Simulation summary

compound & space group & system & theory & remark & specific surface energy [J/m^2] \\
\hline
antiperovskite OPbSr$_{3}$ (211) surface & Pm$\bar{3}$m & - & r2SCAN meta-GGA & - & 0.76 \\
C$_{10}$F$_{14}$NNa (001) surface & P$\bar{1}$ & - & r2SCAN meta-GGA & - & 0.02 \\
SrMgIn2 & Pnma & (211) surface & r2SCAN+rVV10 & - & 0.76 \\
Bi$_{2}$Se$_{4}$Sn (0001) surface & R3m & - & r2SCAN+rVV10 & - & 0.17 \\
Os$_{4}$PaSc$_{3}$ (321) surface & Im$\bar{3}$m & - & r2SCAN meta-GGA & - & 2.27 \\
ordered InTe$_{0.5}$Se$_{0.5}$ (10$\bar{1}$3) surface & P$\bar{6}$m2 & - & r2SCAN meta-GGA & - & 0.40 \\
Rb2RuO4 & Pnma & (010) surface & r2SCAN meta-GGA & - & 0.27 \\
zinc-blende PoZn (100) surface & - & - & r2SCAN+rVV10 & - & 0.43 \\
Bi$_{3}$O$_{6}$Sr (11$\bar{2}$0) surface & R$\bar{3}$ & - & r2SCAN meta-GGA & perhaps lowered by a distortion & 0.31 \\
Nb3Sb2Te5 & I-43m & (111) surface & r2SCAN meta-GGA & may be polar & 0.90 \\
KLi$_{2}$P (010) surface & Pmmn & - & r2SCAN meta-GGA & - & 0.45 \\
GeTe$_{4}$Zr (010) surface & Cmc2$_{1}$ & - & r2SCAN+rVV10 & - & 0.19 \\
BBeLiO$_{3}$ (010) surface & P2$_{1}$/c & - & r2SCAN meta-GGA & - & 0.18 \\
Cu$_{2}$Te$_{3}$ (111) surface & Pmma & - & r2SCAN meta-GGA & - & 0.23 \\
Pd3Ag6Au2 & P-1 & (-211) surface & r2SCAN meta-GGA & - & 1.06 \\
B$_{3}$Pt$_{4}$ (10$\bar{1}$) surface & C2/c & - & r2SCAN meta-GGA & - & 0.92 \\